Relaxed structures from a DFT study of these cases:
- MoCl5 adsorbed on a full inhibitor layer of (dimethylamino)dimethyl(3,3,3-trifluoropropyl)silane (bound by SiMe2(C2H4CF3)(NMe2) + H* → SiC5H10F3* + C2H7N; 1.8 per nm²) on amorphous Al2O3 with 7.2 OH per nm²
- the reaction MoCl5 → MoCl4* + Cl* at a full inhibitor layer of (dimethylamino)dimethyl(3,3,3-trifluoropropyl)silane (bound by SiMe2(C2H4CF3)(NMe2) + H* → SiC5H10F3* + C2H7N; 1.8 per nm²) on amorphous Al2O3 with 7.2 OH per nm²
- the reaction O-H* + MoCl5 → O-MoCl4* + HCl at a full inhibitor layer of (dimethylamino)dimethyl(3,3,3-trifluoropropyl)silane (bound by SiMe2(C2H4CF3)(NMe2) + H* → SiC5H10F3* + C2H7N; 1.8 per nm²) on amorphous Al2O3 with 7.2 OH per nm²
- the reaction O-[C5H10F3Si]* + MoCl5 → O-MoCl4* + [C5H10F3Si]Cl at a full inhibitor layer of (dimethylamino)dimethyl(3,3,3-trifluoropropyl)silane (bound by SiMe2(C2H4CF3)(NMe2) + H* → SiC5H10F3* + C2H7N; 1.8 per nm²) on amorphous Al2O3 with 7.2 OH per nm²
- MoCl5 adsorbed on a full inhibitor layer of (dimethylamino)dimethyl(3,3,3-trifluoropropyl)silane (bound by SiMe2(C2H4CF3)(NMe2) + H* → SiC5H10F3* + C2H7N; 1.8 per nm²), less one molecule per cell, on amorphous Al2O3 with 7.2 OH per nm²
- the reaction O-H* + MoCl5 → O-MoCl4* + HCl at a full inhibitor layer of (dimethylamino)dimethyl(3,3,3-trifluoropropyl)silane (bound by SiMe2(C2H4CF3)(NMe2) + H* → SiC5H10F3* + C2H7N; 1.8 per nm²), less one molecule per cell, on amorphous Al2O3 with 7.2 OH per nm²
- the reaction MoCl5 → MoCl4* + Cl* at a full inhibitor layer of (dimethylamino)dimethyl(3,3,3-trifluoropropyl)silane (bound by SiMe2(C2H4CF3)(NMe2) + H* → SiC5H10F3* + C2H7N; 1.8 per nm²), less one molecule per cell, on amorphous Al2O3 with 7.2 OH per nm²
- the reaction O-[C5H10F3Si]* + MoCl5 → O-MoCl4* + [C5H10F3Si]Cl at a full inhibitor layer of (dimethylamino)dimethyl(3,3,3-trifluoropropyl)silane (bound by SiMe2(C2H4CF3)(NMe2) + H* → SiC5H10F3* + C2H7N; 1.8 per nm²), less one molecule per cell, on amorphous Al2O3 with 7.2 OH per nm²

They can include metastable forms and reference structures, such as a clean host or a free molecule. Learned potentials proposed many of the starting structures, and made any amorphous part.

A slab (Al36C10Cl5F6H32MoO61Si2, net moment 1 μB), relaxed in r2SCAN+rVV10 with the first 52 atoms held:
153
Lattice="10.3634 0 0 -0.0736 10.699 0 0 0 30" pbc="T T F"
H 0.559 4.656 6
H 9.607 0.713 6.199
H 5.632 10.403 6.731
O 0.467 5.129 6.829
O 9.748 10.666 6.761
H 9.216 6.821 7.071
O 5.081 10.394 7.52
H 5.85 3.325 7.611
H 1.074 0.032 7.696
O 8.667 6.339 7.703
O 9.895 2.857 7.856
O 7.309 9.059 7.923
O 7.394 1.112 8.008
O 5.21 2.731 8.013
O 2.407 3.369 8.13
Al 9.449 4.684 8.081
Al 1.776 5.05 8.104
O 2.843 6.349 8.106
Al 8.641 10.293 8.097
O 1.708 0.529 8.281
Al 1.059 2.227 8.485
Al 5.694 1.061 8.626
O 7.882 4.029 8.639
O 9.609 8.793 8.656
Al 8.473 2.212 8.85
Al 5.698 9.097 8.78
Al 8.071 7.672 8.858
O 3.776 9.044 9.201
Al 3.864 3.176 9.336
O 0.419 4.942 9.326
O 9.387 0.712 9.424
Al 3.141 7.388 9.432
O 4.031 1.361 9.509
O 6.329 7.542 9.528
Al 2.936 10.63 9.5
O 5.972 10.427 9.972
Al 6.879 4.149 10.114
O 0.801 2.328 10.245
O 5.134 4.168 10.174
Al 10.305 8.272 10.16
O 1.593 7.613 10.329
O 9.011 7.104 10.36
O 7.605 2.534 10.503
O 2.728 4.054 10.619
Al 0.226 0.58 10.739
O 4.096 6.629 10.674
Al 0.954 4.024 10.781
O 1.936 10.629 10.955
O 7.274 5.504 11.122
Al 5.875 6.843 11.183
O 9.971 9.604 11.252
Al 4.009 4.947 11.604
Al 5.901 10.119 11.636
Al 8.887 5.932 11.705
O 10.048 4.543 11.954
Al 8.028 1.818 12.084
Al 2.003 7.271 12.086
O 9.753 1.324 12.218
O 6.395 8.445 12.176
O 4.404 10.524 12.487
O 6.895 0.56 12.572
O 2.481 5.654 12.58
O 5.23 5.978 12.616
O 0.271 7.431 12.658
Al 2.569 10.388 12.697
O 4.523 3.561 12.75
Al 10.104 9.134 12.899
O 2.739 8.533 13.075
O 7.661 3.119 13.19
O 2.311 1.429 13.316
O 8.604 5.939 13.523
O 0.892 10.222 13.541
Al 0.42 1.205 13.713
Al 3.498 2.592 13.818
Al 6.02 3.328 13.767
Al 9.637 4.354 13.814
Al 7.082 8.48 13.847
Al 5.369 0.237 14.025
O 8.833 8.633 13.988
Al 2.268 5.365 14.331
Al 5.127 6.137 14.32
O 0.28 2.905 14.372
Al 9.977 7.029 14.413
O 5.076 1.907 14.478
O 0.538 5.491 14.527
H 1.232 3.258 14.672
O 2.611 3.733 14.775
O 6.509 7.13 14.789
O 6.645 9.968 14.754
O 9.425 0.892 14.935
O 6.027 4.701 14.884
O 3.502 6.586 14.891
O 3.87 10.017 14.874
Al 2.831 8.345 14.972
Al 7.6 5.611 15.179
O 0.997 8.005 15.181
O 8.63 4.132 15.361
Al 8.066 10.614 15.635
Al 9.156 2.494 15.845
H 3.756 10.243 15.809
O 8.88 6.783 15.914
H 0.897 8.114 16.146
O 7.585 1.498 16.324
H 8.523 8.494 16.618
H 9.372 6.454 16.68
H 5.806 8.161 16.671
O 2.908 8.63 16.73
O 8.539 9.434 16.903
H 1.356 5.247 17.094
H 7.129 1.576 17.168
H 5.827 9.838 17.207
O 10.031 2.655 17.297
F 6.883 5.77 17.291
C 5.595 8.813 17.515
Cl 0.766 0.06 17.579
H 2.402 3.951 17.685
H 7.727 3.337 17.864
F 5.419 4.318 18.002
C 1.587 4.627 17.964
Si 3.825 8.733 18.072
H 3.801 0.493 18.265
Cl 0.337 7.617 18.272
H 6.287 8.554 18.311
C 6.535 4.938 18.389
H 9.043 5.621 18.391
Si 0.13 3.614 18.526
C 7.658 4.009 18.717
H 1.946 5.279 18.759
H 3.731 6.381 18.84
Mo 9.549 9.61 18.808
C 8.994 4.7 18.975
C 3.591 10.373 18.984
Cl 8.187 0.664 19.291
C 3.597 7.359 19.303
F 6.23 5.784 19.363
H 2.585 10.479 19.391
H 7.325 3.411 19.568
F 5.145 2.1 19.672
H 1.453 1.969 19.826
H 2.617 7.384 19.779
H 5.62 10.244 19.81
Cl 8.049 8.204 19.853
C 0.656 2.681 20.043
H 9.058 5.035 20.014
H 4.356 7.453 20.084
C 4.607 10.518 20.119
H 10.205 2.136 20.52
C 4.778 1.221 20.646
Cl 0.408 9.888 20.705
H 1.054 3.392 20.774
H 4.345 9.88 20.966
F 3.613 1.674 21.145
F 5.698 1.334 21.623

A slab (Al36C10Cl5F6H32MoO61Si2, net moment 1 μB), relaxed in r2SCAN+rVV10 with the first 52 atoms held:
153
Lattice="10.3634 0 0 -0.0736 10.699 0 0 0 30" pbc="T T F"
H 0.559 4.656 6
H 9.607 0.713 6.199
H 5.632 10.403 6.731
O 0.467 5.129 6.829
O 9.748 10.666 6.761
H 9.216 6.821 7.071
O 5.081 10.394 7.52
H 5.85 3.325 7.611
H 1.074 0.032 7.696
O 8.667 6.339 7.703
O 9.895 2.857 7.856
O 7.309 9.059 7.923
O 7.394 1.112 8.008
O 5.21 2.731 8.013
O 2.407 3.369 8.13
Al 9.449 4.684 8.081
Al 1.776 5.05 8.104
O 2.843 6.349 8.106
Al 8.641 10.293 8.097
O 1.708 0.529 8.281
Al 1.059 2.227 8.485
Al 5.694 1.061 8.626
O 7.882 4.029 8.639
O 9.609 8.793 8.656
Al 8.473 2.212 8.85
Al 5.698 9.097 8.78
Al 8.071 7.672 8.858
O 3.776 9.044 9.201
Al 3.864 3.176 9.336
O 0.419 4.942 9.326
O 9.387 0.712 9.424
Al 3.141 7.388 9.432
O 4.031 1.361 9.509
O 6.329 7.542 9.528
Al 2.936 10.63 9.5
O 5.972 10.427 9.972
Al 6.879 4.149 10.114
O 0.801 2.328 10.245
O 5.134 4.168 10.174
Al 10.305 8.272 10.16
O 1.593 7.613 10.329
O 9.011 7.104 10.36
O 7.605 2.534 10.503
O 2.728 4.054 10.619
Al 0.226 0.58 10.739
O 4.096 6.629 10.674
Al 0.954 4.024 10.781
O 1.936 10.629 10.955
O 7.274 5.504 11.122
Al 5.875 6.843 11.183
O 9.971 9.604 11.252
Al 4.009 4.947 11.604
Al 5.898 10.118 11.638
Al 8.89 5.934 11.707
O 10.046 4.54 11.952
Al 8.026 1.821 12.086
Al 1.986 7.261 12.081
O 9.75 1.325 12.216
O 6.379 8.447 12.191
O 4.394 10.528 12.485
O 6.887 0.566 12.571
O 2.474 5.646 12.568
O 5.23 5.978 12.624
O 0.255 7.415 12.653
Al 2.561 10.388 12.687
O 4.528 3.565 12.759
Al 10.097 9.123 12.897
O 2.729 8.525 13.063
O 7.668 3.124 13.196
O 2.315 1.424 13.322
O 8.595 5.919 13.522
O 0.889 10.219 13.528
Al 0.418 1.201 13.708
Al 3.503 2.589 13.822
Al 6.028 3.338 13.777
Al 9.632 4.345 13.811
Al 7.059 8.494 13.876
Al 5.359 0.242 14.019
O 8.81 8.639 13.962
Al 2.26 5.352 14.314
Al 5.126 6.14 14.332
O 0.285 2.906 14.361
Al 9.952 7.019 14.433
O 5.083 1.912 14.486
O 0.536 5.494 14.52
H 1.236 3.254 14.663
O 2.613 3.729 14.777
O 6.483 7.146 14.821
O 6.616 9.994 14.77
O 9.449 0.89 14.944
O 6.042 4.709 14.908
O 3.483 6.576 14.878
Al 2.827 8.329 14.939
O 3.876 9.989 14.872
Al 7.625 5.632 15.168
O 0.967 8.035 15.159
O 8.646 4.128 15.381
Al 8.071 10.614 15.628
H 3.811 10.152 15.825
Al 9.201 2.49 15.855
O 8.886 6.76 15.92
H 0.746 8.365 16.038
H 8.605 7.612 16.326
O 7.651 1.515 16.362
O 2.953 8.608 16.691
O 8.504 9.343 16.735
H 6.981 1.721 17.018
H 1.525 5.329 17.085
O 10.175 2.58 17.273
F 4.092 2.114 17.475
F 6.759 5.912 17.46
H 2.609 4.013 17.551
H 8.487 9.513 17.68
H 9.289 5.586 17.833
C 1.784 4.638 17.893
H 4.851 10.409 17.858
H 7.721 3.558 17.952
H 2.344 0.342 18.161
H 0.566 7.245 18.196
Si 2.651 8.634 18.274
H 0.206 8.973 18.306
Si 0.285 3.651 18.397
C 4.601 1.625 18.621
F 5.932 1.955 18.613
C 4.423 0.143 18.733
C 9.26 4.899 18.684
H 2.133 5.232 18.741
C 6.761 5.253 18.675
C 0.877 8.184 18.659
C 7.881 4.262 18.769
F 5.547 4.692 18.782
C 2.886 10.421 18.826
H 3.845 6.541 18.857
H 4.895 7.936 19.006
C 3.879 7.577 19.193
Cl 8.45 0.311 19.524
F 4.05 2.306 19.635
H 9.462 5.492 19.582
F 6.84 6.219 19.605
H 4.917 10.511 19.606
H 7.731 3.705 19.698
H 0.724 8.084 19.738
H 2.513 10.592 19.84
H 1.26 1.893 19.86
C 0.633 2.773 20.014
H 3.713 7.589 20.274
H 10.064 2.444 20.477
H 1.146 3.435 20.716
Cl 6.842 8.794 21.24
Mo 8.126 10.535 21.783
Cl 7.133 1.794 21.999
Cl -0.038 10.366 22.029
Cl 7.758 10.112 24.014

A slab (Al36C10Cl5F6H32MoO61Si2, net moment 1 μB), relaxed in r2SCAN+rVV10 with the first 52 atoms held:
153
Lattice="10.3634 0 0 -0.0736 10.699 0 0 0 30" pbc="T T F"
H 0.559 4.656 6
H 9.607 0.713 6.199
H 5.632 10.403 6.731
O 0.467 5.129 6.829
O 9.748 10.666 6.761
H 9.216 6.821 7.071
O 5.081 10.394 7.52
H 5.85 3.325 7.611
H 1.074 0.032 7.696
O 8.667 6.339 7.703
O 9.895 2.857 7.856
O 7.309 9.059 7.923
O 7.394 1.112 8.008
O 5.21 2.731 8.013
O 2.407 3.369 8.13
Al 9.449 4.684 8.081
Al 1.776 5.05 8.104
O 2.843 6.349 8.106
Al 8.641 10.293 8.097
O 1.708 0.529 8.281
Al 1.059 2.227 8.485
Al 5.694 1.061 8.626
O 7.882 4.029 8.639
O 9.609 8.793 8.656
Al 8.473 2.212 8.85
Al 5.698 9.097 8.78
Al 8.071 7.672 8.858
O 3.776 9.044 9.201
Al 3.864 3.176 9.336
O 0.419 4.942 9.326
O 9.387 0.712 9.424
Al 3.141 7.388 9.432
O 4.031 1.361 9.509
O 6.329 7.542 9.528
Al 2.936 10.63 9.5
O 5.972 10.427 9.972
Al 6.879 4.149 10.114
O 0.801 2.328 10.245
O 5.134 4.168 10.174
Al 10.305 8.272 10.16
O 1.593 7.613 10.329
O 9.011 7.104 10.36
O 7.605 2.534 10.503
O 2.728 4.054 10.619
Al 0.226 0.58 10.739
O 4.096 6.629 10.674
Al 0.954 4.024 10.781
O 1.936 10.629 10.955
O 7.274 5.504 11.122
Al 5.875 6.843 11.183
O 9.971 9.604 11.252
Al 4.009 4.947 11.604
Al 5.9 10.119 11.637
Al 8.887 5.932 11.705
O 10.048 4.543 11.953
Al 8.028 1.818 12.084
Al 2.003 7.272 12.087
O 9.753 1.323 12.218
O 6.395 8.446 12.177
O 4.404 10.524 12.489
O 6.896 0.557 12.575
O 2.481 5.654 12.579
O 5.23 5.977 12.615
O 4.523 3.559 12.75
O 0.272 7.432 12.659
Al 2.568 10.388 12.697
Al 10.103 9.135 12.899
O 2.74 8.534 13.076
O 7.66 3.119 13.189
O 2.31 1.428 13.315
O 8.605 5.939 13.521
O 0.891 10.222 13.542
Al 0.419 1.205 13.713
Al 3.498 2.591 13.817
Al 6.02 3.327 13.767
Al 9.639 4.354 13.812
Al 7.082 8.482 13.847
Al 5.368 0.235 14.028
O 8.832 8.635 13.988
Al 2.269 5.364 14.33
Al 5.127 6.135 14.319
O 0.28 2.906 14.37
Al 9.979 7.031 14.414
O 5.075 1.907 14.479
O 0.539 5.493 14.526
H 1.234 3.258 14.67
O 2.61 3.732 14.772
O 6.51 7.128 14.784
O 6.643 9.967 14.762
O 9.425 0.894 14.937
O 6.028 4.7 14.884
O 3.503 6.583 14.888
O 3.87 10.017 14.879
Al 2.833 8.342 14.974
Al 7.602 5.612 15.173
O 0.999 8.005 15.183
O 8.631 4.134 15.358
Al 8.064 10.619 15.637
Al 9.157 2.498 15.844
H 3.758 10.241 15.815
O 8.877 6.785 15.912
H 0.898 8.107 16.149
O 7.58 1.507 16.316
H 5.788 8.15 16.629
H 8.517 8.506 16.631
H 9.366 6.461 16.682
O 2.918 8.615 16.732
O 8.543 9.446 16.91
H 7.095 1.602 17.141
H 1.338 5.252 17.059
O 10.029 2.657 17.298
F 6.891 5.757 17.302
H 5.917 9.763 17.32
C 5.614 8.733 17.529
Cl 0.788 0.062 17.565
H 2.402 3.963 17.632
H 7.738 3.322 17.912
C 1.59 4.636 17.926
F 5.434 4.312 18.036
Si 3.837 8.708 18.074
H 3.864 0.472 18.24
Cl 0.329 7.623 18.264
H 6.281 8.353 18.298
C 6.551 4.939 18.409
H 9.053 5.621 18.374
Si 0.144 3.622 18.516
C 7.676 4.016 18.748
H 1.961 5.292 18.711
Mo 9.566 9.628 18.807
H 3.739 6.368 18.875
C 9.016 4.713 18.976
C 3.632 10.362 18.966
Cl 8.22 0.689 19.286
C 3.581 7.351 19.319
F 6.247 5.797 19.376
H 2.625 10.495 19.364
H 7.352 3.439 19.616
F 5.203 2.074 19.661
H 1.471 1.97 19.806
H 2.589 7.372 19.771
H 5.654 10.209 19.805
Cl 8.069 8.24 19.881
C 0.69 2.698 20.031
H 9.095 5.066 20.007
H 4.319 7.464 20.118
C 4.642 10.496 20.107
H 10.241 2.171 20.532
C 4.823 1.199 20.633
H 1.115 3.41 20.745
Cl 0.446 9.903 20.691
H 4.366 9.863 20.953
F 3.659 1.662 21.124
F 5.737 1.305 21.617

A slab (Al36C10F6H32O61Si2), relaxed in r2SCAN+rVV10 with the first 52 atoms held:
147
Lattice="10.3634 0 0 -0.0736 10.699 0 0 0 27.5" pbc="T T F"
H 0.559 4.656 6
H 9.607 0.713 6.199
H 5.632 10.403 6.731
O 0.467 5.129 6.829
O 9.748 10.666 6.761
H 9.216 6.821 7.071
O 5.081 10.394 7.52
H 5.85 3.325 7.611
H 1.074 0.032 7.696
O 8.667 6.339 7.703
O 9.895 2.857 7.856
O 7.309 9.059 7.923
O 7.394 1.112 8.008
O 5.21 2.731 8.013
O 2.407 3.369 8.13
Al 9.449 4.684 8.081
Al 1.776 5.05 8.104
O 2.843 6.349 8.106
Al 8.641 10.293 8.097
O 1.708 0.529 8.281
Al 1.059 2.227 8.485
Al 5.694 1.061 8.626
O 7.882 4.029 8.639
O 9.609 8.793 8.656
Al 8.473 2.212 8.85
Al 5.698 9.097 8.78
Al 8.071 7.672 8.858
O 3.776 9.044 9.201
Al 3.864 3.176 9.336
O 0.419 4.942 9.326
O 9.387 0.712 9.424
Al 3.141 7.388 9.432
O 4.031 1.361 9.509
O 6.329 7.542 9.528
Al 2.936 10.63 9.5
O 5.972 10.427 9.972
Al 6.879 4.149 10.114
O 0.801 2.328 10.245
O 5.134 4.168 10.174
Al 10.305 8.272 10.16
O 1.593 7.613 10.329
O 9.011 7.104 10.36
O 7.605 2.534 10.503
O 2.728 4.054 10.619
Al 0.226 0.58 10.739
O 4.096 6.629 10.674
Al 0.954 4.024 10.781
O 1.936 10.629 10.955
O 7.274 5.504 11.122
Al 5.875 6.843 11.183
O 9.971 9.604 11.252
Al 4.009 4.947 11.604
Al 5.894 10.115 11.637
Al 8.889 5.938 11.713
O 10.049 4.545 11.955
Al 8.022 1.82 12.087
Al 1.987 7.263 12.081
O 9.746 1.324 12.211
O 6.378 8.446 12.194
O 4.39 10.529 12.482
O 6.877 0.568 12.573
O 2.474 5.647 12.566
O 5.231 5.979 12.624
O 0.259 7.415 12.655
Al 2.558 10.387 12.686
O 4.528 3.563 12.758
Al 10.093 9.121 12.896
O 2.731 8.525 13.064
O 7.666 3.12 13.2
O 2.311 1.422 13.322
O 8.597 5.921 13.532
O 0.886 10.217 13.527
Al 0.408 1.196 13.705
Al 3.498 2.588 13.816
Al 6.027 3.335 13.778
Al 9.639 4.356 13.814
Al 7.06 8.488 13.881
Al 5.36 0.243 14.012
O 8.81 8.623 13.957
O 0.282 2.903 14.35
Al 2.261 5.355 14.309
Al 5.133 6.137 14.332
Al 9.951 7.027 14.441
O 5.074 1.911 14.491
O 0.54 5.502 14.531
H 1.231 3.249 14.655
O 2.61 3.731 14.773
O 6.484 7.145 14.838
O 6.611 9.988 14.77
O 9.424 0.882 14.924
O 6.047 4.707 14.903
O 3.488 6.572 14.878
Al 2.838 8.327 14.939
O 3.888 9.982 14.874
Al 7.631 5.626 15.199
O 0.978 8.041 15.163
O 8.667 4.135 15.384
Al 8.036 10.647 15.638
Al 9.193 2.488 15.83
H 3.849 10.128 15.831
O 8.889 6.776 15.936
H 0.773 8.359 16.051
O 7.612 1.571 16.308
H 8.591 7.62 16.341
O 2.983 8.59 16.695
O 8.396 9.397 16.786
H 6.93 1.807 16.94
O 10.195 2.435 17.221
H 2.36 4.52 17.367
F 6.923 5.473 17.372
H 9.786 5.322 17.607
H 8.802 9.614 17.627
H 2.796 2.866 17.735
H 5.546 9.857 17.786
H 0.59 10.1 17.977
C 2.254 3.734 18.118
H 0.237 8.371 18.238
H 3.473 0.453 18.307
Si 2.688 8.794 18.265
Si 0.47 3.292 18.439
F 5.765 1.684 18.513
C 0.879 9.207 18.541
H 7.997 3.608 18.626
C 9.797 4.862 18.601
C 7.341 5.585 18.698
F 7.76 6.848 18.843
C 5.205 10.073 18.805
C 3.692 10.267 18.885
H 2.758 4.067 19.03
H 2.464 6.455 18.995
H 4.151 6.938 19.031
C 8.369 4.547 19.052
F 7.378 0.411 19.216
C 3.136 7.277 19.249
C 6.038 0.58 19.279
H 10.246 5.59 19.283
F 6.212 5.451 19.41
H 5.537 9.235 19.425
H 0.669 9.4 19.597
H 1.014 1.408 19.941
H 3.406 10.478 19.922
C 0.364 2.285 20.012
H 8.319 4.431 20.137
H 9.712 1.922 20.194
H 3.059 7.451 20.326
F 5.747 0.924 20.542
H 0.683 2.859 20.885

A slab (Al36C10F6H32O61Si2), relaxed in r2SCAN+rVV10 with the first 52 atoms held:
147
Lattice="10.3634 0 0 -0.0736 10.699 0 0 0 27.5" pbc="T T F"
H 0.559 4.656 6
H 9.607 0.713 6.199
H 5.632 10.403 6.731
O 0.467 5.129 6.829
O 9.748 10.666 6.761
H 9.216 6.821 7.071
O 5.081 10.394 7.52
H 5.85 3.325 7.611
H 1.074 0.032 7.696
O 8.667 6.339 7.703
O 9.895 2.857 7.856
O 7.309 9.059 7.923
O 7.394 1.112 8.008
O 5.21 2.731 8.013
O 2.407 3.369 8.13
Al 9.449 4.684 8.081
Al 1.776 5.05 8.104
O 2.843 6.349 8.106
Al 8.641 10.293 8.097
O 1.708 0.529 8.281
Al 1.059 2.227 8.485
Al 5.694 1.061 8.626
O 7.882 4.029 8.639
O 9.609 8.793 8.656
Al 8.473 2.212 8.85
Al 5.698 9.097 8.78
Al 8.071 7.672 8.858
O 3.776 9.044 9.201
Al 3.864 3.176 9.336
O 0.419 4.942 9.326
O 9.387 0.712 9.424
Al 3.141 7.388 9.432
O 4.031 1.361 9.509
O 6.329 7.542 9.528
Al 2.936 10.63 9.5
O 5.972 10.427 9.972
Al 6.879 4.149 10.114
O 0.801 2.328 10.245
O 5.134 4.168 10.174
Al 10.305 8.272 10.16
O 1.593 7.613 10.329
O 9.011 7.104 10.36
O 7.605 2.534 10.503
O 2.728 4.054 10.619
Al 0.226 0.58 10.739
O 4.096 6.629 10.674
Al 0.954 4.024 10.781
O 1.936 10.629 10.955
O 7.274 5.504 11.122
Al 5.875 6.843 11.183
O 9.971 9.604 11.252
Al 4.009 4.947 11.604
Al 5.883 10.115 11.636
Al 8.891 5.93 11.715
O 10.066 4.554 11.959
Al 8.013 1.819 12.09
Al 1.995 7.275 12.079
O 9.728 1.306 12.207
O 6.371 8.449 12.192
O 4.381 10.544 12.484
O 6.86 0.568 12.579
O 2.479 5.65 12.569
O 5.233 5.977 12.621
O 0.283 7.433 12.667
Al 2.551 10.393 12.685
O 4.502 3.594 12.798
Al 10.101 9.139 12.899
O 2.751 8.527 13.069
O 7.633 3.116 13.192
O 2.304 1.438 13.31
O 8.62 5.927 13.53
O 0.899 10.233 13.519
Al 0.38 1.216 13.72
Al 3.513 2.55 13.791
Al 6.026 3.346 13.801
Al 9.677 4.35 13.842
Al 7.073 8.498 13.873
O 8.82 8.619 13.948
Al 5.377 0.243 14.007
Al 2.259 5.402 14.302
Al 5.152 6.148 14.328
O 0.193 2.88 14.364
Al 9.957 7.043 14.437
O 5.064 1.912 14.495
O 0.559 5.517 14.555
H 1.628 3.343 14.842
O 2.582 3.714 14.794
O 6.501 7.151 14.822
O 6.612 9.983 14.769
O 6.039 4.716 14.921
O 3.504 6.561 14.878
Al 2.855 8.338 14.944
O 3.897 9.991 14.884
O 9.457 0.798 14.964
Al 7.644 5.64 15.198
O 1.001 8.048 15.17
O 8.655 4.167 15.395
Al 8.019 10.656 15.664
Al 9.242 2.496 15.752
H 3.894 10.123 15.843
O 8.902 6.804 15.935
H 0.821 8.276 16.089
O 7.597 1.617 16.203
H 8.577 7.641 16.332
O 3.029 8.544 16.702
H 6.869 1.909 16.755
O 8.28 9.417 16.852
O 10.152 2.457 17.218
F 6.839 5.809 17.384
H 1.945 4.881 17.527
H 8.831 9.597 17.616
H 9.47 5.386 17.8
H 0.52 10.023 17.78
H 3.316 0.601 17.927
H 2.652 3.306 17.887
H 5.506 10.071 17.866
F 5.504 1.988 18.096
H 7.715 3.499 18.127
H 0.261 8.298 18.177
Si 2.684 8.914 18.232
C 1.952 4.062 18.254
C 0.838 9.197 18.427
Si 0.243 3.342 18.491
C 9.386 4.771 18.702
C 6.898 5.331 18.688
C 3.521 10.547 18.676
C 5.041 10.449 18.784
C 7.95 4.276 18.859
F 5.663 4.877 18.946
C 5.755 1.072 19.085
F 7.1 0.986 19.18
H 2.358 4.452 19.191
H 2.722 6.672 19.259
H 4.332 7.372 19.254
F 7.095 6.418 19.448
C 3.275 7.6 19.409
H 0.58 9.466 19.454
H 3.187 0.21 19.626
H 9.661 5.404 19.552
H 5.341 9.768 19.584
H 7.779 3.837 19.845
H 0.969 1.461 19.917
C 0.228 2.258 20.015
F 5.316 1.627 20.224
H 9.617 1.782 20.151
H 3.142 7.905 20.451
H 0.463 2.819 20.924

A slab (Al36C10Cl5F6H32MoO61Si2, net moment 1 μB), relaxed in r2SCAN+rVV10 with the first 52 atoms held:
153
Lattice="10.3634 0 0 -0.0736 10.699 0 0 0 30" pbc="T T F"
H 0.559 4.656 6
H 9.607 0.713 6.199
H 5.632 10.403 6.731
O 0.467 5.129 6.829
O 9.748 10.666 6.761
H 9.216 6.821 7.071
O 5.081 10.394 7.52
H 5.85 3.325 7.611
H 1.074 0.032 7.696
O 8.667 6.339 7.703
O 9.895 2.857 7.856
O 7.309 9.059 7.923
O 7.394 1.112 8.008
O 5.21 2.731 8.013
O 2.407 3.369 8.13
Al 9.449 4.684 8.081
Al 1.776 5.05 8.104
O 2.843 6.349 8.106
Al 8.641 10.293 8.097
O 1.708 0.529 8.281
Al 1.059 2.227 8.485
Al 5.694 1.061 8.626
O 7.882 4.029 8.639
O 9.609 8.793 8.656
Al 8.473 2.212 8.85
Al 5.698 9.097 8.78
Al 8.071 7.672 8.858
O 3.776 9.044 9.201
Al 3.864 3.176 9.336
O 0.419 4.942 9.326
O 9.387 0.712 9.424
Al 3.141 7.388 9.432
O 4.031 1.361 9.509
O 6.329 7.542 9.528
Al 2.936 10.63 9.5
O 5.972 10.427 9.972
Al 6.879 4.149 10.114
O 0.801 2.328 10.245
O 5.134 4.168 10.174
Al 10.305 8.272 10.16
O 1.593 7.613 10.329
O 9.011 7.104 10.36
O 7.605 2.534 10.503
O 2.728 4.054 10.619
Al 0.226 0.58 10.739
O 4.096 6.629 10.674
Al 0.954 4.024 10.781
O 1.936 10.629 10.955
O 7.274 5.504 11.122
Al 5.875 6.843 11.183
O 9.971 9.604 11.252
Al 4.009 4.947 11.604
Al 5.901 10.111 11.634
Al 8.892 5.933 11.72
O 10.053 4.536 11.956
Al 8.026 1.813 12.085
Al 1.98 7.27 12.068
O 9.743 1.31 12.222
O 6.377 8.443 12.198
O 4.391 10.54 12.46
O 6.888 0.555 12.574
O 2.476 5.653 12.557
O 5.228 5.982 12.624
O 0.253 7.416 12.644
Al 2.557 10.388 12.691
O 4.52 3.583 12.768
Al 10.098 9.13 12.904
O 2.73 8.523 13.048
O 7.672 3.104 13.213
O 2.296 1.441 13.303
O 8.596 5.908 13.535
O 0.894 10.226 13.532
Al 0.394 1.21 13.735
Al 3.529 2.541 13.764
Al 6.037 3.343 13.777
Al 9.642 4.328 13.831
Al 7.066 8.479 13.882
Al 5.351 0.229 14.004
O 8.813 8.618 13.965
Al 2.25 5.417 14.288
Al 5.141 6.149 14.332
O 0.175 2.863 14.429
Al 9.932 7.009 14.418
O 5.086 1.907 14.454
O 0.542 5.486 14.507
O 2.598 3.725 14.729
H 1.661 3.349 14.827
O 6.492 7.143 14.844
O 3.836 10.033 14.821
O 6.597 9.977 14.774
O 6.024 4.702 14.9
O 3.49 6.578 14.877
Al 2.81 8.354 14.924
O 9.459 0.792 15.006
O 0.963 8.003 15.133
Al 7.606 5.617 15.264
O 8.646 4.153 15.423
Al 9.19 2.493 15.727
Al 7.986 10.669 15.658
H 3.699 10.231 15.763
O 8.922 6.727 15.928
H 0.821 8.257 16.056
O 7.6 1.622 16.234
H 8.649 7.512 16.436
O 2.871 8.701 16.64
F 3.267 1.724 16.825
H 6.853 1.893 16.777
H 1.229 5.255 16.777
H 2.425 3.981 17.153
F 6.823 5.702 17.293
Cl 8.363 9.396 17.325
O 10.012 2.501 17.395
F 5.259 2.296 17.485
C 1.657 4.63 17.563
H 4.704 10.446 17.554
H 9.267 5.572 17.849
C 4.107 1.69 17.913
H 9.546 1.859 18.008
H 0.699 7.171 18.115
H 7.719 3.451 18.278
H 2.138 5.288 18.292
Si 2.745 8.596 18.262
C 4.319 0.295 18.389
H 4.091 6.553 18.37
H 2.147 0.195 18.465
Si 0.315 3.732 18.459
H 5.084 7.981 18.636
C 9.279 4.93 18.734
C 6.809 5.279 18.672
H 0.313 8.779 18.738
F 3.581 2.503 18.823
F 5.597 4.768 18.84
C 1.055 7.979 18.759
C 7.905 4.304 18.934
C 4.121 7.521 18.872
C 2.937 10.357 18.876
H 5.063 0.328 19.185
O 8.643 1.275 19.259
F 6.916 6.402 19.358
H 9.523 5.577 19.582
H 1.237 1.856 19.807
H 1.061 7.6 19.784
H 4.1 7.348 19.95
C 0.891 2.874 19.985
H 7.751 3.941 19.954
H 2.86 10.436 19.962
H 1.73 3.431 20.41
Cl 6.742 9.495 20.564
H 0.11 2.83 20.743
Mo 8.103 0.712 20.763
Cl 6.058 1.89 20.933
Cl 9.804 10.008 21.338
Cl 8.789 2.084 22.49
